InRh<sub>3</sub> (100) surface (I4/mmm), 3.9 Å film / hybrid DFT (HSE06) (remark: doubtful: it includes the strain energy of another functional's geometry) / surface energy: 1.91 J/m2
SnSc<sub>4</sub>C<sub>2</sub>Se (11-20) surface (P-6m2), 8.5 Å film / DFT (r2SCAN) / surface energy: 1.52 J/m2
SnPd<sub>4</sub>Mg<sub>5</sub> (110) surface (P4/mmm), 4.4 Å film / BEEF-vdW (remark: doubtful: it includes the strain energy of another functional's geometry) / surface energy: 0.94 J/m2
SnGeBi<sub>2</sub>Se<sub>5</sub> (010) surface (Cm), 5.8 Å film / DFT (PBEsol) / surface energy: 0.16 J/m2
Ag<sub>3</sub>Au<sub>4</sub>La<sub>2</sub> (001) surface (Fmmm), 7.2 Å film / hybrid DFT (HSE06) (remark: doubtful: it includes the strain energy of another functional's geometry) / surface energy: 0.82 J/m2
PtAl4Si (R-3m), (10-10) surface, 3.7 Å film / DFT (PBEsol) / surface energy: 1.43 J/m2
AgCo<sub>4</sub>Se<sub>8</sub> (001) surface (F-43m), 14.9 Å film / HSE12 (remark: doubtful: it includes the strain energy of another functional's geometry) / surface energy: 0.44 J/m2
Sn<sub>2</sub>Ni (010) surface (Pnma), 6.0 Å film / r2SCAN+rVV10 / surface energy: 0.94 J/m2
Co<sub>2</sub>TiGe (110) surface (Fm-3m), 4.1 Å film / DFT (PBEsol) / surface energy: 1.90 J/m2
BiPtSb (001) surface (P2<sub>1</sub>3), 9.9 Å film / hybrid DFT (HSE06) (remark: doubtful: it includes the strain energy of another functional's geometry) / surface energy: 0.65 J/m2
In<sub>4</sub>BaSb<sub>2</sub> (010) surface (C2/m), 10.2 Å film / hybrid DFT (HSE06) (remark: doubtful: it includes the strain energy of another functional's geometry) / surface energy: 0.33 J/m2
InZn<sub>2</sub>AgSr (010) surface (Imm2), 8.7 Å film / hybrid DFT (HSE06) (remark: doubtful: it includes the strain energy of another functional's geometry) / surface energy: 0.72 J/m2
FeMg<sub>2</sub>BaH<sub>8</sub> (10-10) surface (P-3m1), 7.8 Å film / hybrid DFT (HSE06) / surface energy: 0.46 J/m2
SnAu<sub>2</sub>Mg (110) surface (Fm-3m), 7.1 Å film / MACE-MPA-0 (machine-learned potential) / surface energy: 0.43 J/m2
BiAgSr<sub>2</sub> (110) surface (Fm-3m), 8.4 Å film / hybrid DFT (HSE06) (remark: doubtful: it includes the strain energy of another functional's geometry) / surface energy: 0.52 J/m2
ZrNb2VN4 (Imm2), (100) surface, 7.4 Å film / DFT (PBEsol) / surface energy: 2.81 J/m2
Rh<sub>3</sub>Zr<sub>3</sub>Hf<sub>2</sub> (100) surface (Immm), 5.1 Å film / HSEsol (remark: doubtful: it includes the strain energy of another functional's geometry) / surface energy: 2.35 J/m2
Hf2AlSi2 (Immm), (100) surface, 5.7 Å film / DFT (r2SCAN) / surface energy: 1.96 J/m2
ZnPdLa<sub>2</sub> (100) surface (P2<sub>1</sub>/m), 11.1 Å film / DFT (r2SCAN) / surface energy: 0.68 J/m2
Ni<sub>2</sub>LaSbN (100) surface (Cmcm), 3.8 Å film / PET-OMat-S (machine-learned potential) / surface energy: 0.90 J/m2
BiCo<sub>2</sub>O<sub>6</sub> (11-20) surface (P-31m), 4.9 Å film / hybrid DFT (HSE06) (remark: doubtful: it includes the strain energy of another functional's geometry) / surface energy: 0.98 J/m2
α-CuAlBr4 (P-42c), (101) surface, 10.0 Å film / DFT (PBEsol) / surface energy: 0.08 J/m2
Ti2VC (P63/mmc), (11-20) surface, 5.9 Å film / PET-OMat-S (machine-learned potential) / surface energy: 2.03 J/m2
AgPd<sub>8</sub>Fe<sub>2</sub> (100) surface (C2/m), 6.6 Å film / hybrid DFT (HSE06) (remark: doubtful: it includes the strain energy of another functional's geometry) / surface energy: 1.70 J/m2